{"formula": "cubic MoCo2", "sg": "Fd-3m, #227", "xc": "PBEsol", "DOS within ~0.2 eV of E_F [states/eV per atom]": 1.681, "spin polarization near the Fermi level [%]": -17.50, "G_H [GPa]": 138.4, "polycrystalline Young's modulus (Hill) [GPa]": 354.7, "C11 [GPa]": 437.3, "C12 [GPa]": 188.1}
{"formula": "monoclinic Rb4Sb3Br3", "sg": "Cm, #8", "case": "on the lattice of K4Sb3Br3", "xc": "PBEsol", "DOS within ~0.2 eV of E_F [states/eV per atom]": 0.390}
{"formula": "monoclinic IrCo3GeSi3", "sg": "Pm, #6", "xc": "PBE", "DOS within ~0.2 eV of E_F [states/eV per atom]": 0.432, "spin polarization near the Fermi level [%]": -22.54, "maximum atom-resolved spin moment [Bohr magnetons]": 0.324}
{"formula": "trigonal Ru3Ir2Co", "sg": "P-3m1, #164", "case": "-1.5% uniaxial strain along [0001]", "xc": "r2SCAN", "DOS within ~0.2 eV of E_F [states/eV per atom]": 0.972, "spin polarization near the Fermi level [%]": -7.60, "maximum atom-resolved spin moment [Bohr magnetons]": 1.861}